With PET-OMat-S+D3(BJ) (machine-learned potential), we obtain for rhombohedral In3Sc4N7 (R3m) (remark: without LO-TO splitting) a maximum zone-center phonon frequency (no LO-TO splitting) of 629 cm⁻¹.
With EV93, we obtain for trigonal BiCdInCl6 (P312) an electron effective mass of 1.20 m₀.
Experimentally, unstrained Fe0.5Co0.5 (B2, Pm-3m) has an ordered moment of 3 μB (for Fe, ordered alloy, approximate value, polarised neutron diffraction). Calculations on alpha′-FeCo (-1% biaxial strain in the (111) plane) with mTASK yield a density of states N(E) averaged over approximately EF ± 0.2 eV of 0.165 states/eV per atom, a ⟨vF⟩ of 11.24 10⁵ m/s, a spin polarisation of the electronic states near the Fermi level of 39.25 % and a maximum spin magnetic moment on a single atom of 3.124 Bohr magnetons.
Calculations on orthorhombic SrGe4Se2S3 (Immm) with DFT (PBEsol) yield an atomic volume of 21.8 Å³/atom.